## O at the asymmetric 31° grain boundary (-5 -3 4)/(-3 2 1) in θ-CuAl2, lowest arrangement found, 3.63 solute atoms per nm²
LAK + Landauer transport results
remark: the same calculation in r2SCAN missed its lab check on pure metals' clean boundaries; the solute changed the boundary's structure
specific resistance added to the clean boundary's: 0.413 fΩ m²
specific resistance: 1.45 fΩ m²
mean electron reflection probability (incident from the (-5 -3 4) grain): 58.0 %
mean electron reflection probability (incident from the (-3 2 1) grain): 56.7 %
Landauer conductance per area: 0.3963 ×10¹⁵ S/m²

## tetragonal SnCa2Ge2 (P4/mbm, #127), r2SCAN structure
LAK results
ballistic conductance per area (across the (001) plane): 0.237 ×10¹⁵ S/m²
ballistic conductance per area (across the (100) plane): 0.393 ×10¹⁵ S/m²
ballistic conductance per area (across the (110) plane): 0.388 ×10¹⁵ S/m²
ballistic conductance per area (across the (101) plane): 0.339 ×10¹⁵ S/m²
ballistic conductance per area (across the (111) plane): 0.359 ×10¹⁵ S/m²

## CuAu-ordered AlGaAs2, Li_Ga center, an ordered alloy
DD-RSH-CAM results
remark: a further charge may be stable
highest stable charge: 0.00 e
lowest stable charge: -2 e

## MgCp2 adsorbed on Ru(0001), with a quarter layer of O in hcp hollows (2×2), coverage 0.99 per nm², intact
r²SCAN+rVV10 results
remark: partly dissociated, with a bond stretched by over 18%
deformation energy of the surface: 0.22 eV
deformation energy of the adsorbate: 2.22 eV
interaction energy of the deformed adsorbate and surface: -4.39 eV
nonlocal dispersion term of the adsorption energy: -0.95 eV

## monoclinic zirconium(IV) oxide, Co_Zr center, net spin 5 μB at charge +2 and 4 μB at charge +1
DD-r²SCAN + one-dimensional multiphonon theory with HSE06 coupling results
remark: the same atoms are lower as another defect; the spin is unsure; the host also self-traps holes; from an extrapolated curve; such values missed their lab check badly, and real capture can be far faster
direct multiphonon capture cross-section at 300 K (hole capture at charge +1): 1.5e-17 cm²

## the gas-phase dissociative electron attachment e⁻ + SFBr → SF⁻ + Br
r²SCAN-D4//ωB97X-D3(BJ) results
remark: not checked against measurements
thermochemical threshold energy at 0 K: 0.26 eV

## HexSH adsorbed on hydroxylated anatase TiO2(001), with 4.7 terminal OH per nm², coverage 0.78 per nm², intact
RPBE-D3//r²SCAN+rVV10 results
remark: not checked against measurements; the real surface's reconstruction is left out
adsorption energy (negative if bound): -0.84 eV

## cubic InAg2Mg (Fm-3m, #225)
DFT (PBEsol) results
remark: not checked against measurements; the lattice has imaginary phonons at 295 K in one or more functionals
product ρλ of resistivity and mean free path (constant mean free path): 11.8 ×10⁻¹⁶ Ω m²

## gas-phase ligand exchange Ir(EtCp)(chd) + Al(CH3)3 → Ir(CH3)(chd) + Al(EtCp)(CH3)2, chd: 1,3-cyclohexadiene
ωB97X-D3(BJ) results
transition-state entropy at 298 K and 1 bar (relative to the separated reactants, singlet path, step 2 of 2): -214.9 J/(mol K)
zero-point contribution to the transition-state enthalpy (relative to the separated reactants, singlet path, step 2 of 2): 11.5 kJ/mol

## gaseous MoCl3(NCMe)2⁺, triplet, cation of: bis(acetonitrile)trichloromolybdenum
r²SCAN-D4//ωB97X-D3(BJ) results
remark: the singlet is spin-contaminated, so the true gap is probably about twice this
electronic energy of the singlet relative to the triplet: 0.35 eV

## a-InGaZnO (In:Ga:Zn = 5:1:3), O atom (bonded to 2 In, 1 Ga and 1 Zn; 3.90 Å from the defect) at an O vacancy (charge +2; the missing O was bonded to 3 In and 1 Zn; nearest metals In at 2.3 Å, In at 2.3 Å, Zn at 2.6 Å, In at 2.6 Å and In at 3.7 Å)
DFT (r2SCAN) results
remark: not checked against measurements; a learned potential made the glass; without the cell's charged background, about 0.2 eV higher per unit of positive charge; with the core hole its sign may differ
initial-state O 1s binding-energy shift (relative to its element's mean in the defect-free film): 0.33 eV
initial-state O 1s binding-energy shift (relative to the same atom without the defect): 0.46 eV

## CuO(hfac) adsorbed on the Cu(111) surface, hfac: hexafluoroacetylacetonate
r²SCAN+rVV10//rev-vdW-DF2 results
remark: the same calculation in rev-vdW-DF2 missed its lab check
formation energy (against Cu(s), H2O(g), CH4(g), HF(g) and H2(g)): 10.44 eV

## SiO2(101) (α-cristobalite, 4.9 single silanols/nm²), reaction O-H* + SiMeCl3 → O-SiMeCl2* + HCl (first ligand exchange), 1.63 nm² cell
RPBE//r²SCAN+rVV10 results
remark: r2SCAN+rVV10 missed its lab check on barriers
activation barrier (from the adsorbed state): 1.13 eV
transition-state energy (relative to the separated reactants): 1.29 eV
reverse barrier (from the adsorbed products): 1.44 eV
overall barrier (largest rise from any state to a later one, desorption included): 1.31 eV

## Pt (Fm-3m), free-standing 0.98 nm diameter [110] nanowire, 14 atoms per repeat, 300 K, current along the wire
DFT (PBEsol) results
remark: not checked against measurements
ballistic conductance: 12.9 G₀
ballistic conductance per cross-sectional area: 1.32 ×10¹⁵ S/m²
ratio to the bulk's ballistic conductance per area: 0.617
ratio to the bulk's conductivity (at the same constant relaxation time): 0.510

## HfO2/SiO2 on Si(001) (model 2), O atom (bonded to 2 Si at 1.60 to 1.68 Å with an angle of 146°; 3.0 Å from the defect's centre; 1.0 Å into the amorphous SiO2 from the Si/SiO2 interface at the channel's upper face) at a Si dangling bond (backed by three Si) (charge -1; 0.4 Å into the Si from the Si/SiO2 interface at the channel's upper face) in a stack
PBEsol ΔSCF on HSE06 geometries results
remark: atoms' shifts narrowly missed their lab check; one small model of the interface
core-level O 1s binding-energy shift (relative to the mean line inside the amorphous SiO2 on the channel's upper face without the defect): -1.31 eV
initial-state part of the O 1s shift (relative to the mean line inside the amorphous SiO2 on the channel's upper face without the defect): -0.56 eV
final-state (screening) part of the O 1s shift (relative to the mean line inside the amorphous SiO2 on the channel's upper face without the defect): -0.75 eV

## cubic tantalum(III) nitride (Fm-3m, #225), H randomly substituted for N, 5.8 per 100 lattice sites, or 12% of the N sites
LDA on PBEsol geometries results
remark: the perfect host distorts too
density of states at the Fermi level: 0.31 states/(eV atom)

## gas-phase electron-impact dissociative ionization GeCl3(OAc) + e⁻ → Cl⁺ + GeCl2(OAc) + 2e⁻
PBE0-D3(BJ)//ωB97X-D3(BJ) results
remark: not checked against measurements
thermochemical threshold energy at 0 K: 16.67 eV

## cubic gold dialuminide (Fm-3m, #225), jump of one matrix aluminum atom into an adjacent vacant aluminum site, 3.01 Å jump with fractional vector 0, 0, 0.5
RPBE + a wind-force scattering model results
remark: the same calculation in r2SCAN missed its lab check
electron-wind coefficient K, the wind's effective charge times the resistivity (negative if pushed along the electron flow) (current along the jump): -73 μΩ cm

## SiH2 on Si-terminated Mo3Si(110)
rev-vdW-DF2 results
shortest bond from adsorbate Si to surface Si: 2.36 Å
shortest bond from adsorbate Si to surface Mo: 2.46 Å
shortest bond from adsorbate H to surface Mo: 1.84 Å
longest Si-H bond length within the adsorbate: 1.70 Å

## zinc-blende InP (F-43m), vacancy of In next to a vacancy of P, charge +1, spin 1/2, about Cs symmetry, nucleus: In with 4 P at 2.53 to 2.58 Å, 2.55 Å from the atom with the most spin, mean of 2 alike
DD-PBE0 on HSE06 geometries results
remark: the isotropic part lacks core polarization
isotropic ¹¹⁵In hyperfine coupling a: -98.3 MHz
axial ¹¹⁵In hyperfine coupling b (A∥ = a + 2b): 4.28 MHz

## gas-phase dipolar dissociation e⁻ + ZrF4(PH3) → ZrF4⁻ + PH3⁺ + e⁻
B2GP-PLYP-D3(BJ)//ωB97X-D3(BJ) results
remark: not checked against measurements
thermochemical threshold energy at 0 K: 9.59 eV

## O-vacancy defect with NH added, near the a-SiO2/a-InGaZnO4 heterointerface, 1.3 Å into the amorphous InGaZnO4 from interface 1
HISS results
remark: one site in one model; the passivant doesn't stay bonded at the defect; includes a wider rearrangement of the stack; the same calculation in HSE06 missed its lab check
transition level above valence band of amorphous InGaZnO4 (+3/0): 1.62 eV

## interstitial O near the Si(001)/Si4O5N2 interface, 5.0 Å into the amorphous Si4O5N2 from interface 2, bonded to 1 N + 1 Si at charge 0, bonded to 2 Si at charge -2
DFT (r2SCAN) results
remark: one site in one model; its depth differs with its charge; the same calculation in HSE06 missed its lab check
transition level above valence band of Si (0/-2): 0.18 eV

## ferroelectric o-phase (Pca21) Hf0.5Zr0.5O2 (001) layer between two grounded Mo (110) contacts, 8 cation planes thick, ordered alloy, bcc Mo strained to fit the film, abrupt single-domain model, polarization counted from cubic fluorite, with Ta in place of all the outermost cations and 1/2 O added for each outermost cation at its top interface
TASK on r²SCAN+rVV10 geometries results
remark: not checked against measurements; such voltages were far off in lab checks, mostly with the wrong sign
built-in voltage (top electron barrier minus bottom, at zero displacement field): 0.13 V